Simulation summary

| compound | space group | system | theory | remark | shortest B–P distance around B (×2) [Å] | longitudinal force constant ΦL(B–P) for the 2 P atoms nearest to B [eV/Å²] | nearest-neighbor B–Ga distance [Å] | B–Ga stretching force constant for the nearest Ga atom [eV/Å²] |
|---|---|---|---|---|---|---|---|---|
| zinc blende GaP | F-43m, no. 216 | point defect B(i), defect charge of +1 | GGA-PBEsol | from a small supercell, whose images affect the defect strongly | 1.87 | 13.7 | 1.98 | 12.9 |